Computed values

| Compound | Space group | Case | Functional | Remark | ¹⁷⁷Hf Fermi contact hyperfine interaction [MHz] | ¹⁷⁷Hf dipolar HFC A_dip (A∥ = A_iso + 2A_dip) [MHz] |
|---|---|---|---|---|---|---|
| monoclinic HfO2 | P21/c | S on O's site next to interstitial Cu, charge 0, spin 1/2, on the O site with 3 Hf at a mean 2.08 Å, about C1 symmetry, nucleus: Hf with 7 O at 2.08 to 2.28 Å and 1 Cu at 2.65 Å, 2.65 Å from the atom with the most spin | HSE | hardly checked against measurements for such a metal; this charge is never the stable one; the orbital term is left out, and may be large; the isotropic part lacks core polarization | 31.9 | 8.67 |